Compound & Symmetry & System & Theory & Remark & ²⁵Mg A-tensor eigenvalue closest to zero [MHz] & Magnesium-25 hyperfine interaction along the principal axis of second-strongest coupling [MHz] & Largest-magnitude principal value of the ²⁵Mg hyperfine tensor [MHz] \\
\hline
4H-SiC & - & Mg at the Si position adjacent to P at the Si position (Mg_Si–P_Si), 4H polytype, charge +1, spin 1, on the quasi-cubic site of Si and the quasi-cubic site of Si, about C1 symmetry, nucleus: Mg with 4 C at 2.08 to 2.15 Å, part of the defect, 2.15 Å from the atom with the most spin & HSE06 hybrid DFT & the isotropic part lacks core polarization & 5.61 & 6.03 & 11.3 \\
B1 MgO & - & Al at the Mg position adjacent to interstitial H (Al_Mg–H_i), charge +1, spin 1/2, about Cs symmetry, nucleus: Mg with 1 H at 1.87 Å and 6 O at 2.07 to 2.20 Å, 1.87 Å from the atom with the most spin, mean of 2 alike & HSE06 hybrid DFT & this charge is never the stable one; the isotropic part lacks core polarization & 0.63 & 2.85 & 2.86 \\
alpha-quartz SiO2 & - & Mg at the Si position adjacent to interstitial K (Mg_Si–K_i), charge 0, spin 1/2, about C1 symmetry, nucleus: Mg with 4 O at 1.82 to 2.03 Å, part of the defect, 1.88 Å from the atom with the most spin & HSE06 hybrid DFT & HSE06, which gave the structure, may spread the hole too far; the isotropic part lacks core polarization & 3.45 & 4.05 & 4.26 \\
c-BN & - & C at the B position adjacent to Mg at the B position (C_B–Mg_B), charge -1, spin 1/2, about C1 symmetry, nucleus: Mg with 4 N at 1.82 to 1.84 Å, part of the defect, 2.61 Å from the atom with the most spin & HSE06 hybrid DFT & this charge is never the stable one; the isotropic part lacks core polarization & -0.87 & -1.07 & -1.91 \\
wurtzite AlN & P6_3mc & Mg at the Al position adjacent to interstitial H (Mg_Al–H_i), charge -1, spin 1/2, about Cs symmetry, nucleus: Mg with 4 N at 2.02 to 2.05 Å, part of the defect, 2.32 Å from the atom with the most spin & HSE06 hybrid DFT & this charge is never the stable one; the isotropic part lacks core polarization & 0.01 & -0.04 & -0.55 \\